{"formula": "HZO (HfZrO₄)", "sg": "Pc, #7", "case": "missing zirconium atom complexed with a missing oxygen atom, on the O sublattice with 1 Hf and 2 Zr neighbours, average bond length 2.11 Å, total magnetization 1 μB for q = +1 and 0 μB for q = 0, in a metastable structure at q = +1", "xc": "HISS", "mass-weighted atomic displacement between the relaxed +1 and 0 charge states [amu^½ Å]": 3.27, "maximum displacement of any atom between the q = +1 and q = 0 geometries [Å]": 0.18}
{"formula": "4H-silicon carbide", "case": "missing carbon atom complexed with a silicon-on-carbon antisite, both on k sites of C, spin moment 1 μB in charge state -1 and 0 μB in charge state -2", "xc": "HSE06", "remark": "the same atoms are lower as another defect; it has rearranged away from the named sites", "mass-weighted atomic displacement between the relaxed -1 and -2 charge states [amu^½ Å]": 6.71, "maximum displacement of any atom between the q = -1 and q = -2 geometries [Å]": 1.14}